Compound & Space group & System & Method & Remark & Result \\
\hline
gas-phase reaction Zn(OtBu)2 + H2O → Zn(OH)(OtBu) + tBuOH & - & - & CCSD(T)//PBE0-D3(BJ) & not checked against measurements & reaction enthalpy at 298 K 9.1 kJ mol⁻¹ \\
gaseous Mo(NtBu)2(OH)2 & - & name: bis(tert-butylimido)dihydroxomolybdenum & r2SCAN-D4//ωB97X-D3(BJ) & not checked against measurements & vertical IP 8.09 eV; IP_ad 7.31 eV; EA_adiab 0.66 eV; vertical detachment energy (VDE) of the anion 1.66 eV \\
an O vacancy holding two H in amorphous Ga-Zn oxide (Ga:Zn = 1:1) & - & - & HISS & a learned potential made the glass; not checked against measurements & site-to-site variation (standard deviation) of the lowest single-step migration energy, H moving among metals at charge 0 0.66 eV; site-to-site standard deviation of the minimum single-hop activation energy for 2 M–H → H$_2$ (q = 0) 0.36 eV; site-to-site standard deviation of the lowest single-hop barrier from two metal-bound H atoms to one metal-bound H and a hydroxyl group in charge state 0 0.25 eV \\
solid Ta(C7H7)(C5H4Me) (C7H7 has SMILES C1=CC=C[CH-]C=C1) & - & molecular crystal, space group P21/c, 4 formula units per primitive cell & r2SCAN-D4//rev-vdW-DF2 & the same calculation in rev-vdW-DF2 missed its lab check on differences between like compounds & static energy of sublimation ΔE$_{sub}$, phonons and molecular vibrations excluded 93.4 kJ mol⁻¹; heat of sublimation at 298 K (approximated as static energy − 2RT) 88.4 kJ mol⁻¹; D4 dispersion correction to the static sublimation energy 55.1 kJ mol⁻¹ \\
amorphous In-Zn oxide (In:Zn = 2:1) & - & O atom (bonded to 2 In and 1 Zn; 3.09 Å from the defect) at an O vacancy holding one H (charge -1; as H on metal; the missing O was bonded to 3 In; nearest metals In at 2.0 Å, In at 2.0 Å, In at 2.2 Å, In at 3.3 Å and In at 3.8 Å) & r2SCAN meta-GGA & not checked against measurements; a learned potential made the glass; the structure isn't a minimum in HSE06; it may ionize in a larger cell; metals trap two of the electrons, and in HSE06 such forms are almost never as stable as charge +1; includes a lasting rearrangement of the glass; without the cell's charged background, about 0.2 eV higher per unit of positive charge; with the core hole its sign may differ & O 1s binding energy shift in the initial-state approximation, relative to the O mean in the pristine film 0.22 eV; ΔE$_B$(O 1s, initial state) with respect to the same site in the defect-free cell 0.11 eV \\
Hf5Rh2In4 & Pbam & r2SCAN structure, axes c < a < b & LAK & - & ρ₀λ product along a (constant mean free path approximation) 71.9 ×10⁻¹⁶ Ω m²; b-axis ρ₀λ figure of merit in the constant-mean-free-path approximation 203 ×10⁻¹⁶ Ω m²; resistivity–mean free path product for transport along c, constant-λ approximation 15.2 ×10⁻¹⁶ Ω m²; resistivity times electron mean free path (same λ for all states, from the directional mean of the conductivity) 35.4 ×10⁻¹⁶ Ω m² \\
amorphous InGaZnO4 (cooled at 3 K/ps) & - & O atom (bonded to 2 In, 1 Ga and 1 Zn; 3.86 Å from the defect) (the higher in coupling of 2 such) at interstitial H (charge +1; as a hydroxyl; nearest metals Ga at 2.3 Å, Ga at 2.4 Å, In at 2.6 Å, Ga at 3.0 Å and Ga at 3.0 Å) & r2SCAN meta-GGA & such values missed their lab check; a learned potential made the glass; the sign means little, as η is near 1 & electric quadrupole coupling constant C_Q of the O-17 nucleus 2.47 MHz; EFG asymmetry parameter η 0.98 \\
gaseous MoCl2Br3 & - & name: tribromodichloromolybdenum & PBE0-D3(BJ)//ωB97X-D3(BJ) & not checked against measurements & vertical IP 8.97 eV; vertical electron affinity EA_v 3.52 eV; EA_adiab 4.15 eV; vertical detachment energy (VDE) of the anion 4.19 eV \\